Computed values

At the HSE06+D3 level, an ultrathin sheet of monoclinic Sn2GeS2Se4 [C2/m, #12] (2L) shows an avg. NN distance rNN of 2.564 Å, an out-of-plane distance between the outermost atoms of 9.332 Å and an average interlayer distance d of 6.254 Å.

According to DFT (PBEsol), Ga_Zn in tetragonal Rh-Pt-Zn compound RhPt3Zn4 [P4/mmm, #123] (1/16 substitution) has a substitution energy E_sub of -0.42 eV.